First-principles data

Calculations on MgNiGeO4 [Imma] with r2SCAN+U and HSE06 yield a highest LO frequency of the IR-active modes of 797 cm-1.
Calculations on YbClF [P4/nmm] with r2SCAN meta-GGA yield a highest LO frequency of the IR-active modes of 381 cm-1.
Calculations on YNb3(PO4)6 [R3] with r2SCAN meta-GGA yield a highest LO frequency of the IR-active modes of 1285 cm-1.
Calculations on YMn3(BO3)4 [R3] with r2SCAN+U and HSE06 yield a highest LO frequency of the IR-active modes of 1457 cm-1.
With r2SCAN+U and HSE06, we obtain for Mn3SiO4F2 [Pnma] a highest LO frequency of the IR-active modes of 1012 cm-1.
With r2SCAN+U and HSE06, we obtain for CrNbO4 [C2/m] a highest LO frequency of the IR-active modes of 1001 cm-1.
Calculations on monoclinic Rb2MoO4 with r2SCAN meta-GGA yield a highest LO frequency of the IR-active modes of 907 cm-1.
With r2SCAN meta-GGA, we obtain for Hg4OF6 [P6_3mc] a highest LO frequency of the IR-active modes of 520 cm-1.
With r2SCAN+U and HSE06, we obtain for Cs2KMoF6 [Fm-3m] a highest LO frequency of the IR-active modes of 516 cm-1.
Calculations on Sr2CoPN [P2_1/m] with r2SCAN and HSE06 yield a highest LO frequency of the IR-active modes of 748 cm-1.
With r2SCAN+U and HSE06, we obtain for MgMn2SnO6 [R3] a highest LO frequency of the IR-active modes of 651 cm-1.
With r2SCAN and r2SCAN+rVV10, we obtain for vacancy-ordered double perovskite Rb2PdCl6 a highest LO frequency of the IR-active modes of 352 cm-1.